## S8 Sn3 Ta1 [P-3m1, No. 164], -1% biaxial strain in the (0001) plane
HSE06+D3(BJ) results
average DOS within approximately ±0.4 eV of the Fermi level: 0.122 states/eV per atom